Simulation summary

* AuSc₂Si (Amm2): r2SCAN meta-GGA elastic constant (C44) 46.0 GPa, elastic constant (C55) 73.8 GPa, elastic constant (C66) 82.0 GPa
* C₁₂H₁₇NO₃S (P-1): r²SCAN+rVV10 elastic constant (C44) 7.4 GPa, elastic constant (C55) 7.0 GPa, elastic constant (C66) 5.1 GPa, elastic constant (C14) 0.5 GPa, elastic constant (C15) 3.5 GPa, elastic constant (C16) 1.5 GPa